Computed values

Task: estimate the DFT-PBEsol result for trigonal YInAlN3 (#156) (remark: without LO-TO splitting).
Answer: maximum zone-center phonon frequency (no LO-TO splitting) 628 cm^-1

Task: estimate the SevenNet-0 (machine-learned potential) result for hexagonal In2ScAlO6 (#187).
Answer: c44 69.58 GPa, Poisson's ratio from the Hill-averaged bulk and shear moduli 0.335, aggregate compressional wave velocity VP 6.861 km/s, transverse sound velocity vt of the polycrystalline aggregate 3.420 km/s and θD from the mean sound velocity 495.2 K

Task: estimate the DFT-r2SCAN result for tetragonal TeMoO6 (#127) (remark: doubtful).
Answer: hole eff. mass (directional harmonic avg.) 1.647 m_e

Q: What does SevenNet-l3i5 (machine-learned potential) give for orthorhombic TaV3O8 (#65) (remark: without LO-TO splitting)?
A: The maximum zone-center phonon frequency (no LO-TO splitting) is 805 cm^-1.

Q: What does GFN1-xTB (tight binding) give for tetragonal B2NAs (#115)?
A: The calculated lowest direct bandgap is 2.285 eV.

Q: What does DFT-HSE06 give for ScPbPI2 (P-6m2) (on the lattice of YPbPI2)?
A: The calculated lowest direct bandgap is 1.663 eV.

Task: estimate the PET-MAD-S 1.6 (machine-learned potential) result for In3AlB2N6 (Cm).
Answer: lowest zone-centre optic mode frequency (negative when imaginary) -354.6 cm^-1

Task: estimate the DFT-PBEsol result for trigonal GaAlNAs (#156) (uniaxial strain ∥ [1-100]: +1.5%).
Answer: a-axis length 3.599 Å, c-axis lattice parameter 5.979 Å, mass per unit volume 4.647 g/cc, average distance from each atom to its closest neighbor 2.058 Å, minimum first-shell distance around As 2.353 Å and longest As–X distance (X = first-shell neighbor) 2.442 Å

Q: What does DFT-PBE give for rhombohedral antimony (#166) (+2% equibiaxial strain in (0001)) (remark: doubtful)?
A: The density of states N(E) averaged over approximately EF ± 0.2 eV is 0.057 states/eV per atom.

Task: estimate the DFT-r2SCAN result for monoclinic Nb3AsP2 (#5) (ε_biax = +2.4% in the (100) plane, all other strains zero).
Answer: strain energy Es 24.20 meV per atom and average in-plane stress (tensile positive) 9.285 GPa

Task: estimate the DFT-PBEsol result for Mg3Zn3S4Se2 (Cm).
Answer: atomic volume 18.9 Å3/atom

Q: What does PET-OMAD-S+D3(BJ) (machine-learned potential) give for cubic silica (SiO2) (#227) (uniaxial strain ∥ [111]: -2.4%)?
A: The lowest zone-centre optic mode frequency (negative when imaginary) is -117.8 cm^-1.